Calculated properties

| crystal | space group | system | theory | remark | binding energy of interstitial helium to the vacancy excluding ZPE (positive for attraction) [eV] | vacancy trap binding energy for the helium interstitial (attraction positive, r2SCAN ZPVE included) [eV] |
|---|---|---|---|---|---|---|
| cobalt disilicide | Fm-3m | He trapped at a vacancy of Co, He coordinated by 8 Si and 5 Co | PBEsol on rescaled r2SCAN geometries | not checked against measurements; a site further from the vacancy may bind it more | -0.06 | -0.06 |